Calculated properties

Calculations on SrAs2 in Pnma with r2SCAN+rVV10 yield a real part of the dielectric function at 633 nm of 11 and an imaginary part of the dielectric constant at a wavelength of 633 nm of 6.2.
Calculations on InCuRhMg in F-43m with r2SCAN meta-GGA yield a 450 nm reflectance of 35 %, a 550 nm reflectance of 47 %, a 633 nm reflectance of 55 % and a 650 nm reflectance of 57 %.
Calculations on Ga$_{2}$La$_{5}$Si in I4/mcm with r2SCAN meta-GGA yield a ρλ along the worst axis of 36.0 ×10⁻¹⁶ Ω m² and a current spin polarisation P of -10 %.
With r2SCAN meta-GGA, we obtain for IrRuFeNb in Pmmm a 450 nm reflectance of 61 %, a 550 nm reflectance of 61 %, a 633 nm reflectance of 59 % and a 650 nm reflectance of 59 %.